First-principles data

UNi4Zn [No. 216], V_U (q = 0) center, 24-atom host supercell; r²SCAN; DOS within ~0.4 eV of E_F 1.021 states/eV per atom